DFT results

Fe1 Pt5 (Cmmm), spins ferromagnetic by N12 => magnetic moment per atom 0.79 Bohr magnetons per atom
Ni5AgIn9 (P31m) by HSE12s => calculated band gap Eg 0.00 eV
Hg2 Se1 Sn2 Te3 (C2/m), on the lattice of Pb2Sn2SeTe3 by SCAN => density of states within about 0.2 eV of the Fermi energy 0.416 states/eV per atom
Co7 Ru1 (P-6m2) by HSE06 (remark: doubtful: the run may have ended in a false, metastable or unconverged electronic or spin state) => density of states within about 0.2 eV of the Fermi energy 0.284 states/eV per atom, near-EF spin polarization -23.77 %, largest local spin magnetic moment μ_spin 2.184 Bohr magnetons
orthorhombic ZnSiN2 (Pna21), +3% shear strain between [001] and [100] by HSEsol => calculated band gap Eg 4.74 eV
Ge6 Ni6 Ti1 (P6/mmm) by PET-OMat-S (machine-learned potential) (remark: without LO-TO splitting) => highest phonon wavenumber at q = 0 (without LO–TO splitting) 342 cm⁻¹
Au1 Cu1 Ni2 Sn4 (P-3m1) by HSE06 => volume 18.6 Å3/atom
CoSnF6 (R-3) by HSE06 (remark: doubtful: it includes the strain energy of another functional's geometry) => E_form -2.60 eV/atom
C2 Cl4 N3 P1 (Cmcm), at 6 GPa by r²SCAN+D3(BJ)-ATM => calculated band gap Eg 3.58 eV
CuAlSSe (I212121), +3% biaxial strain in the (010) plane, other dimensions held by PBEsol+U => calculated lowest direct bandgap 1.778 eV
Al3 In1 P3 Sb1 (Pmm2), -1% uniaxial strain along [001] by PBEsol => harmonic mean of the directional hole effective masses 0.255 m_0, strain energy 0.481 meV per atom, σ_uniaxial (tensile > 0) -0.634 GPa
Hg1 Mg1 S4 Zn2 (I-42m) by MACE-MPA-0 (machine-learned potential) => bulk modulus 60 GPa
C3 Hf1 Nb2 W1 (R3m), at 3 GPa by PET-OMat-S (machine-learned potential) => volume 12.5 Å3/atom
MnCr4Al (F-43m), on the lattice of WCr4Al by r2SCAN => magnetic moment per atom 0.24 Bohr magnetons per atom
Al1 Co2 Ga1 Pd2 Ti2 (P-4m2) by r2SCAN => volume 13.9 Å3/atom
Pb2 S4 Se1 Zn3 (I-4m2), on the lattice of Zn3Hg2S4Se by PBEsol => calculated band gap Eg 0.00 eV